DFT results

## RaBaSrSe3 in C2/m
HSE results
maximum zone-centre vibrational frequency of the computational cell: 164.6 cm-1
excess enthalpy over a mechanical mixture of P-3m1 RaSr2Se3 and P-3m1 RaBa2Se3: 10.25 meV per atom

## KH2SI in Pmma
GGA-PBEsol results
static relative permittivity: 5.1

## Ca3Al2As4 in C2/c, -2.4% biaxial strain in the (010) plane
PET-MAD-S 1.6 (machine-learned potential) results
remark: without LO-TO splitting
highest optical phonon frequency at Γ: 384 cm-1

## BaCa2Mg6Sb6 in P-31m
GGA-PBEsol results
vL (polycrystal): 4.285 km/s
transverse elastic wave velocity in the polycrystal: 2.517 km/s
Debye characteristic temperature from elastic data: 269.7 K

## EuCo2Ge2 in I4/mmm
WC results
N(E) within ~0.2 eV of EF: 0.923 states/eV per atom
degree of spin polarisation around EF: 48.76 %
maximum local spin moment: 6.554 μB

## Cs4Li4PoTe3 in I4mm
vdW-DF-C09 results
V/N: 34.5 Å³ per atom

## NiC2N2SeS in Cm
mBJ results
remark: doubtful
hole effective mass (harmonic mean over directions): 0.869 mₑ

## BeZnTe2 in Pmn21, -2.4% uniaxial strain along [001]
r²SCAN results
lowest q = 0 optical phonon frequency ν_opt (minus sign if imaginary): 56.05 cm-1
mean clamped-ion dielectric constant: 7.377
n_avg (long-wavelength limit, mean over directions): 2.716

## Ag3CuCl4 in I-42m, +2.4% biaxial strain in the (100) plane
GFN1-xTB (tight binding) results
V/N: 25.7 Å³ per atom

## Mg2Y2Cu2As3P in Cm
r²SCAN results
V/N: 20.1 Å³ per atom

## La2GaSi3 in C2
r²SCAN results
N(E) within ~0.4 eV of EF: 0.381 states/eV per atom

## Y2ScCu in P4mm
HSE results
computed band-gap energy: 0.00 eV